Computed values

With PBE+D3, we obtain for an isolated sheet of As₂S₃ an ionization potential of 5.65 eV.
Calculations on an isolated sheet of InS (+1.5% uniaxial strain along a shortest lattice vector) with PBEsol yield an ionization potential of 6.36 eV.